1. ThBeLaN3 (P21/m): HSE06 hybrid DFT calculated VBM–CBM gap 1.33 eV
2. UNa2S3 (C2/m): r2SCAN meta-GGA incompressibility 41 GPa
3. ordered ScIn0.5Al0.5 (Pmmm): r2SCAN meta-GGA imaginary part of the interband dielectric function at 3 eV 15, imaginary part of the interband dielectric function at 5 eV 11
4. Y5TeSe5 (C2/m): r2SCAN+rVV10 electric field gradient V_zz at Te 1.96 ×10²¹ V/m², asymmetry parameter of the electric field gradient at Te 0.98
5. InAuNi2 (I-4m2): r2SCAN meta-GGA number of electrons in occupied 3d states per Ni atom 9.0, mean energy of the filled nickel 3d states measured from the Fermi level -1.30 eV, number of electrons in occupied 5d states per Au atom 9.6, mean energy of the filled gold 5d states measured from the Fermi level -5.35 eV, number of electrons in occupied 5s states per In atom 1.3, mean energy of the filled indium 5s states measured from the Fermi level -6.81 eV
6. RhCaGe2 (Immm): r2SCAN meta-GGA electric field gradient V_zz at Rh -6.78 ×10²¹ V/m², asymmetry parameter of the electric field gradient at Rh 0.36
7. 6R-TaSe2 (R3m): HSE06 hybrid DFT magnitude of the largest Ta magnetic moment within atomic spheres 0.41 Bohr magnetons
8. Ba2Cu2Cm2Ti2O11 (P4/mmm): r2SCAN+U electric field gradient V_zz at Ba 4.80 ×10²¹ V/m², asymmetry parameter of the electric field gradient at Ba 0.00, absolute value of eQV_zz/h at the barium nucleus 27.4 MHz, highest NQR transition frequency for Ba 13.7 MHz, electric field gradient V_zz at Cu -10.8 ×10²¹ V/m², asymmetry parameter of the electric field gradient at Cu 0.01
9. HgLiNaO2 (P3m1): r2SCAN meta-GGA m_e* (DOS) 0.20 mₑ, CB effective density of states at room temperature 2.2e+18 cm^-3, hole mass 4.8 mₑ, density of states effective mass of holes 7.4 mₑ, N_V (300 K) 5e+20 cm^-3, energy separation between the two highest valence bands 0.00 eV
10. Ca5Au3 (I4/mcm): r2SCAN meta-GGA Bader volume averaged over Ca sites 16.8 Å3, Bader volume averaged over Au sites 45.3 Å3
11. RbCs2IF6 (P-1): r2SCAN meta-GGA absolute value of eQV_zz/h at the rubidium nucleus 31.6 MHz, highest NQR transition frequency for Rb 16.4 MHz, electric field gradient V_zz at I -215 ×10²¹ V/m², asymmetry parameter of the electric field gradient at I 0.00, absolute value of eQV_zz/h at the iodine nucleus 3570 MHz, highest NQR transition frequency for I 1071 MHz
12. C10H20O7 (P-1): r2SCAN+rVV10 effective mass of holes in the [101] direction 1.6 mₑ, m*_h (8° off [1−10]) 16 mₑ, m*_h (6° off [11−1]) 42 mₑ